Simulation summary

crystal & case & theory & remark & Bader charge of the reacting O atom at the transition state [e] & Bader charge of the reacting Si atom at the transition state [e] & Bader charge of the reacting Cl atom at the transition state [e] & Bader charge of the reacting H atom at the transition state [e] \\
\hline
(101)-oriented α-cristobalite SiO$_2$ with 4.9 single surface silanol groups per square nanometer & etch step (*O)SiF(CH3)2 + HCl(g) → *OH + SiClF(CH3)2(g) (HCl breaking the last Si-O back bond), 1.63 nm² cell & r2SCAN+rVV10 & charges from the smooth valence density & -1.52 & 2.89 & -0.75 & 0.69 \\